Simulation summary

According to DFT-LDA, monoclinic Sn$_{2}$Te$_{5}$ [C2/m, No. 12] has a calculated lowest direct bandgap of 0.594 eV.